Computed values

crystal, symmetry, functional, volume [Å³/atom]
As4 Cl2 O5, P2₁/c, r²SCAN+rVV10, 18.2
Ba2RhAgN, P4/mmm, r²SCAN+rVV10, 24.8